AlI adsorbed on the Cu(111) surface was studied in detailed balance with unit sticking on RPBE//rev-vdW-DF2 (remark: the same calculation in rev-vdW-DF2 missed its lab check on binding energies), where its desorption rate constant at 200 °C, log10(k/s⁻¹) equals -2.5, its desorption rate constant at 300 °C, log10(k/s⁻¹) equals 0.7 and its desorption rate constant at 400 °C, log10(k/s⁻¹) equals 2.9.
CH2CO adsorbed on the Mo(110) surface was studied in detailed balance with unit sticking on RPBE//rev-vdW-DF2 (remark: the same calculation in rev-vdW-DF2 missed its lab check on binding energies), where its desorption rate constant at 200 °C, log10(k/s⁻¹) equals -1.2, its desorption rate constant at 300 °C, log10(k/s⁻¹) equals 2.1 and its desorption rate constant at 400 °C, log10(k/s⁻¹) equals 4.4.
Within detailed balance with unit sticking on rev-vdW-DF2, adsorbed CH2CHCHCCH2 on the Si-terminated (011) facet of PtSi (axes chosen so that b < a < c) (remark: this method missed its lab check on binding energies) is found to have a desorption rate constant at 200 °C, log10(k/s⁻¹) of -11.4, a desorption rate constant at 300 °C, log10(k/s⁻¹) of -6.2 and a desorption rate constant at 400 °C, log10(k/s⁻¹) of -2.6.
CH3CH2CH2CH3 adsorbed on the Ru(0001) surface was studied in detailed balance with unit sticking on optB88-vdW//rev-vdW-DF2 (remark: the same calculation in rev-vdW-DF2 missed its lab check on binding energies), where its desorption rate constant at 200 °C, log10(k/s⁻¹) equals 9.3, its desorption rate constant at 300 °C, log10(k/s⁻¹) equals 10.4 and its desorption rate constant at 400 °C, log10(k/s⁻¹) equals 11.1.